[HSE06 (partly with r2SCAN force constants) + T-matrix and Boltzmann transport] ZnInGaO4 [R3m], B on Zn's site, ordered model, charge +1, no free-carrier scattering, 1e20 defects/cm³, averaged over directions (remark: the same calculation in r2SCAN missed its lab check on dopants that give free carriers; the defect's scattering is probably a little low; the real, disordered material conducts heat much less well): LTC at 300 K with the defect modelled solely by changes in interatomic force constants = 19.1 W m⁻¹ K⁻¹
[r2SCAN] α-quartz SiO2 [P3221], S on O's site next to Sn on Si's site, charge 0 (remark: such values missed their lab check): Si 2p EB(defective) − EB(pristine) in the initial-state picture for an atom 3.3 Å from the defect centre = -0.21 eV, O 1s EB(defective) − EB(pristine) in the initial-state picture for an atom 3.4 Å from the defect centre = 0.16 eV, Si 2p EB(defective) − EB(pristine) in the initial-state picture for an atom 3.5 Å from the defect centre = -0.27 eV, O 1s EB(defective) − EB(pristine) in the initial-state picture for an atom 3.6 Å from the defect centre = 0.15 eV, initial-state O 1s BE shift vs. pristine bulk (one atom at 3.7 Å from the defect center, lower-valued of 2 distinct environments there) = -0.10 eV, oxygen 1s initial-state chemical shift in binding energy, referenced to the perfect lattice and averaged over the 2 atoms in the higher-valued of 2 distinct sets lying 3.7 Å from the centre of the defect = 0.02 eV